DFT results

Compound  System  Theory  Remark  Result
amorphous Ga-Zn oxide (Ga:Zn = 2:1)  Zn atom (neighbours O at 1.89, 1.98, 2.01 and 2.18 Å; nearest metal Zn at 2.92 Å; 4.2 Å from the defect) at an O vacancy holding one H (charge 0; as H on metal; the missing O was bonded to 2 Ga and 1 Zn; nearest metals Ga at 1.8 Å, Ga at 1.8 Å, Zn at 2.2 Å, Ga at 3.0 Å and Zn at 3.1 Å)  r²SCAN  a learned potential made the glass; this form is never the stable one in HSE06  Ns↑ − Ns↓ in the atom's PAW sphere 0.004 electrons; p-projected spin density integrated over the atomic PAW sphere 0.000 electrons; nd↑ − nd↓ in the atom's PAW sphere 0.004 electrons
Si(100)-(2×1), with one F on each dimer atom  F atom (in C4F5; bonded to C; F-C 1.35 Å) of reacted hexafluorobutadiene (split into C4F5 (on Si) and F (on Si)), coverage 0.85 per nm²  r2SCAN ΔSCF on r2SCAN+rVV10 geometries  its lab check passed, but had no case like this; other products may be lower  F 1s binding energy (referenced to the vacuum level of the adsorbate-free surface, calibrated to one measured line) 692.84 eV
uncoated TiC(100) substrate  ordered monolayer of the carboxylic acid C5H10O2 (R-COOH → RCOO* + ½ H2, R = butyl)  r2SCAN+rVV10 on rev-vdW-DF2 geometries  this kind of calculation missed its lab check  most favourable monolayer density in terms of energy per molecule (of 3.57, 4.29 and 5.36) 3.57 molecules/nm²
a-Ga-Zn-O (cation ratio Ga:Zn = 1:5)  metal atom (of those within 4 Å) whose 1s level changes most at an O vacancy (charge +2)  HSE06 ΔSCF on r2SCAN geometries  not checked against measurements; a learned potential made the glass; without the cell's charged background, about 0.2 eV higher per unit of positive charge; some sites include a lasting rearrangement of the glass  Ga 2p binding energy minus its mean value in the defect-free film (averaged over 4 Ga sites) 1.04 eV; lowest shift in Ga 2p core-electron binding energy (ΔCEBE) among 4 gallium sites, measured from the gallium mean in the defect-free film 0.61 eV; Eb(Ga 2p, highest of 4 Ga sites) − Eb(Ga 2p, defect-free film mean) 1.39 eV; Zn 2p binding energy minus its mean value in the defect-free film (averaged over 25 Zn sites) 0.96 eV; lowest shift in Zn 2p core-electron binding energy (ΔCEBE) among 25 zinc sites, measured from the zinc mean in the defect-free film -0.19 eV; Eb(Zn 2p, highest of 25 Zn sites) − Eb(Zn 2p, defect-free film mean) 2.12 eV
interstitial Y in amorphous Ta₅₀C₂₅N₂₅  seeded in the largest open-volume sites and relaxed, site-averaged  r²SCAN  a learned potential made the glass  net atomic charge of Y at its resting site from Bader analysis 1.65 e; volume enclosed by the zero-flux surfaces around Y at its equilibrium site 12.8 Å³; local moment on the Y atom at its resting site 0 μB; dNN of Y at its relaxed site 2.29 Å
amorphous In-Ga-Zn oxide (In:Ga:Zn = 3:2:1)  In atom (bonded to 5 O and 1 H; to 6 O without the defect; 2.10 Å from the defect) at interstitial H (charge -1; as H on metal; nearest metals Ga at 1.7 Å, In at 2.1 Å, In at 2.1 Å, In at 2.9 Å and Ga at 3.2 Å)  LAK on r2SCAN geometries  such values missed their lab check, which had only other elements; a learned potential made the glass; usually not the lowest form at this charge  QCC C_Q for In-115 220 MHz
SiCl4 adsorbed on Si-terminated tetragonal MoSi2(112) precovered with 3.6 (Cp) per nm²  1.65 nm² cell  rev-vdW-DF2  the search may have missed a lower arrangement of the layer  total net Bader charge summed over the adsorbate atoms -0.01 e; ΔΦ_ads 0.00 eV; highest harmonic vibrational frequency of the adsorbate 591 cm⁻¹
gallium vacancy in the vicinity of the interface between a pseudomorphic Al₀.₅Ga₀.₅N layer and GaN(0001)  3.5 Å deep in Al₀.₅Ga₀.₅N, from interface 2 (N-polar (000-1) GaN against Al₀.₅Ga₀.₅N), 4-fold N coordinated  TASK  one site in one model; a broken-symmetry spin state; the same calculation in HSE06 missed its lab check  defect effective U parameter centered on charge state 0 0.84 eV
decomposition of NiCl₂* to NiCl* + Cl* over Ni/Si-terminated NiSi(111) in the presence of coadsorbed CH₃ (5.2 nm⁻²)  slab area 1.16 × 10⁻¹⁴ cm² per cell  harmonic transition-state theory on optB88-vdW//rev-vdW-DF2  the same calculation in rev-vdW-DF2 missed its lab check on clean surfaces' barriers; the layer rearranges into a higher form than its reference, and a lower one may exist; it may split as it lands; the barrier may be too high, as the path starts above the reactants' lowest state  decadic logarithm of the forward rate coefficient in s⁻¹ at 200 °C 6.7; decadic logarithm of the forward rate coefficient in s⁻¹ at 300 °C 7.7; decadic logarithm of the forward rate coefficient in s⁻¹ at 400 °C 8.4
reactant complex of the gas-phase ligand exchange Cu(dmap)2 + SiH2Cl2 → CuH(dmap) + SiHCl2OCH(CH2N(CH3)2)(CH3)  doublet; dmap: 1-dimethylamino-2-propoxide  ωB97M-V//ωB97X-D3(BJ)  not checked against measurements  H_rel (298 K, separated reactants as zero) -68.8 kJ mol⁻¹
pre-reactive complex of the gas-phase protonolysis reaction CoCl₂ + (CH₃)₂NNH₂ -> Co(CH₃N(CH₃)NH)Cl + HCl  quartet spin state  ωB97X-D3(BJ)  -  H-Cl bond distance (bond that forms during the reaction) 2.56 Å; Mayer bond order of the H–Cl bond formed in the reaction 0.06
pristine α-Al₂O₃(1-102)  ordered monolayer of the carboxylic acid C13H26O2 (R-COOH → RCOO* + H*, R = dodecyl, H* on a surface anion), molecular coverage 2.74 nm⁻², 2 per periodic cell  BEEF-vdW on rev-vdW-DF2 geometries  this kind of calculation missed its lab check; such changes were mostly too negative  WF shift vs. uncoated substrate (flat-band vacuum-level step) -0.97 eV